Simulation summary

Q: What does r2SCAN give for AgAl16Ti7O40 (Fmm2)?
A: The largest atomic moment is 0.28 μB, the magnetisation is 0.00 T and the lead of parallel spins over the best other order is -2 meV per magnetic atom.